rubidium tungsten oxide Rb₂WO₄ (C2/m) by r²SCAN → total magnetic moment per atom 0.0 μB per atom
uranium molybdenum carbide UMoC₂ (Pnma) by r²SCAN → crystallographic density Dx 11.72 g cm⁻³, decomposition energy ΔEd (compound minus competing phases) -113 meV/atom, cohesive energy of the solid 6.96 eV atom⁻¹, N(EF) 0.61 per eV per atom
LaTeBr (Pnma) by r2SCAN+D4 → crystallographic density Dx 6.30 g cm⁻³, decomposition energy ΔEd (compound minus competing phases) 2 meV/atom
GeAsTe (R3m), pair: As Ge by PET-MAD, in a cluster expansion on structures that the potential relaxed and DFT didn't (remark: or higher) → T for full site disorder (MLIP-based CE) 4000 K
CoSiF₈ (P4̄3m) by r2SCAN+U → mean atomic volume 16 Å^3/atom
VCoNi2 (Cmcm) by r²SCAN → crystallographic density Dx 8.66 g cm⁻³, decomposition energy ΔEd (compound minus competing phases) 16 meV/atom, cohesive energy of the solid 4.83 eV atom⁻¹, N(EF) 0.60 per eV per atom
β-Cu(HCO₂)₂ by r²SCAN → mean atomic volume 11 Å^3/atom
Mn2Sb2Te5 (P63/mmc) by r²SCAN → total magnetic moment per atom 0.0 μB per atom